Computed values

Substitutional Zr on the Al site adjacent to substitutional Ga on the Al site (Zr_Al–Ga_Al) in wurtzite aluminum nitride (P63mc) (charge 0, spin 1/2, about Cs symmetry, nucleus: N with 2 Al at 1.86 Å, 1 Ga at 1.92 Å and 1 Zr at 2.20 Å, 2.2 Å from the atom with the most spin) was studied in PBEsol on HSE06 geometries, where its isotropic hyperfine parameter A_iso of ¹⁴N equals -2.15 MHz, its ¹⁴N anisotropic hyperfine constant b (A∥ = a + 2b) equals 0.97 MHz, its e²Qq/h (¹⁴N) equals 1.00 MHz and its net spin within the atom's Voronoi cell equals 0.046 electrons.